Computed values

## Zr3Pd4P4 (I-42m)
MS1 results
density of states within about 0.4 eV of the Fermi energy: 0.278 states/eV per atom

## AgZn5 (P-62m)
r2SCAN results
density of states within about 0.4 eV of the Fermi energy: 0.168 states/eV per atom

## WHfSe3Te (P3m1, trigonal), constrained to the WTiSe3Te lattice
r2SCAN+rVV10 results
density of states within about 0.4 eV of the Fermi energy: 0.349 states/eV per atom

## CrCu3Se4 (P-43m, cubic)
optB86b-vdW+SOC results
density of states within about 0.4 eV of the Fermi energy: 0.337 states/eV per atom
largest on-site spin moment: 1.349 μ_B
maximum absolute site-resolved orbital moment m_orb: 0.014 μ_B

## FeMoAl (P-3m1)
r2SCAN+SOC results
remark: not the ground state
density of states within about 0.4 eV of the Fermi energy: 0.566 states/eV per atom
largest on-site spin moment: 2.256 μ_B
maximum absolute site-resolved orbital moment m_orb: 0.033 μ_B

## TiMo3S6Te2 (P3m1, trigonal)
rVV10 results
density of states within about 0.4 eV of the Fermi energy: 0.269 states/eV per atom
shear modulus (VRH average): 27.87 GPa
isotropic Young's modulus in the Voigt–Reuss–Hill (VRH) scheme: 70.86 GPa
elastic stiffness coefficient c11: 163.1 GPa
elastic stiffness coefficient c12: 45.67 GPa
elastic stiffness coefficient c13: 14.68 GPa

## V4SiTe8 (F-43m)
r2SCAN results
density of states within about 0.4 eV of the Fermi energy: 0.444 states/eV per atom
near-E_F spin polarization: 82.13 %
largest on-site spin moment: 2.128 μ_B

## TiNb2AlC2 (P6_3/mmc, hexagonal)
WC results
density of states within about 0.4 eV of the Fermi energy: 0.310 states/eV per atom

## Al2Sn2Se3S (Fmm2, orthorhombic)
r2SCAN results
density of states within about 0.4 eV of the Fermi energy: 0.266 states/eV per atom

## Pt3Au6ZnHg2 (Cmm2, orthorhombic), -2% biaxial strain parallel to (100)
r2SCAN results
density of states within about 0.4 eV of the Fermi energy: 0.290 states/eV per atom
average of the two in-plane principal stresses (tension taken as positive): -1.988 GPa

## HfNbTa2Ge2 (Cmcm, orthorhombic)
HSE06 results
density of states within about 0.4 eV of the Fermi energy: 0.317 states/eV per atom

## Ga5Sb3N6As2 (P3m1, trigonal), constrained to the Ga5Al3N6As2 lattice
r2SCAN-L results
density of states within about 0.4 eV of the Fermi energy: 0.175 states/eV per atom

## pyrite-type SiP2 (Pa-3, cubic)
LDA results
density of states within about 0.4 eV of the Fermi energy: 0.129 states/eV per atom

## Ba2Br5 (Ibam, orthorhombic), -2.25% biaxial (001) strain at constant perpendicular cell length
vdW-DF-cx results
density of states within about 0.4 eV of the Fermi energy: 0.236 states/eV per atom

## Ir2Ni4In2BC (I4/mmm, tetragonal)
r2SCAN results
density of states within about 0.4 eV of the Fermi energy: 0.488 states/eV per atom
maximum zone-centre vibrational frequency of the computational cell: 853.3 cm⁻¹
energy relative to the composition-weighted average of IrNi2InB and IrNi2InC in their P4/mmm forms: 1.442 meV per atom

## BaPdZnGa (Cm, monoclinic)
WC results
density of states within about 0.4 eV of the Fermi energy: 0.580 states/eV per atom

## Ca4YScTe6 (C2/m, monoclinic)
LDA results
density of states within about 0.4 eV of the Fermi energy: 0.465 states/eV per atom

## Ga5AlPSb5 (P3m1), on the lattice of Ga5AlPAs5
LDA results
density of states within about 0.4 eV of the Fermi energy: 0.070 states/eV per atom

## Ca3NbO4 (P2/c)
r2SCAN results
density of states within about 0.4 eV of the Fermi energy: 0.163 states/eV per atom

## V4Pd (Fmmm, orthorhombic)
r2SCAN+rVV10 results
density of states within about 0.4 eV of the Fermi energy: 1.217 states/eV per atom

## YTiSi (P4/nmm)
vdW-DF-cx results
density of states within about 0.4 eV of the Fermi energy: 1.100 states/eV per atom

## TiVMoCo (Imm2, orthorhombic)
HSEsol results
density of states within about 0.4 eV of the Fermi energy: 0.400 states/eV per atom

## Rh2PdAuNi4Ge4 (I4mm, tetragonal), -0.8% biaxial strain parallel to (001)
v2-sregTM results
density of states within about 0.4 eV of the Fermi energy: 0.301 states/eV per atom

## Sc2HfAlC (P4/mmm, tetragonal)
PBEsol results
density of states within about 0.4 eV of the Fermi energy: 0.391 states/eV per atom
maximum zone-centre vibrational frequency of the computational cell: 585.0 cm⁻¹

## LaScN2 (Cmmm, orthorhombic), constrained to the YScN2 lattice
HSE06 results
density of states within about 0.4 eV of the Fermi energy: 0.063 states/eV per atom

## ScPdAu (I4mm, tetragonal)
PBEsol results
density of states within about 0.4 eV of the Fermi energy: 0.525 states/eV per atom
maximum zone-centre vibrational frequency of the computational cell: 243.0 cm⁻¹

## Fe2AlSi (Fm-3m, cubic)
PBEsol results
density of states within about 0.4 eV of the Fermi energy: 0.812 states/eV per atom
maximum zone-centre vibrational frequency of the computational cell: 411.3 cm⁻¹

## MgScB4 (Pmma), 2 + 2 superlattice
PBEsol results
density of states within about 0.4 eV of the Fermi energy: 0.189 states/eV per atom
shear modulus (VRH average): 168.2 GPa
isotropic Young's modulus in the Voigt–Reuss–Hill (VRH) scheme: 382.9 GPa
Poisson's ratio from the Hill-averaged bulk and shear moduli: 0.138
polycrystalline P-wave velocity: 11.14 km s⁻¹
isotropic aggregate V_S: 7.217 km s⁻¹

## ScAl (P21/m)
PBEsol results
density of states within about 0.4 eV of the Fermi energy: 0.979 states/eV per atom
maximum zone-centre vibrational frequency of the computational cell: 350.4 cm⁻¹

## TaCo3 (Fmmm)
LAK results
density of states within about 0.4 eV of the Fermi energy: 0.744 states/eV per atom
near-E_F spin polarization: -58.97 %
largest on-site spin moment: 1.441 μ_B

## VRh (Cmcm, orthorhombic)
HSEsol results
density of states within about 0.4 eV of the Fermi energy: 0.427 states/eV per atom

## W2Cr3Mo (Amm2, orthorhombic)
HSE06 results
density of states within about 0.4 eV of the Fermi energy: 0.445 states/eV per atom
maximum zone-centre vibrational frequency of the computational cell: 369.8 cm⁻¹
energy relative to the composition-weighted average of WCr2 and WMo2 in their I4/mmm forms: 42.97 meV per atom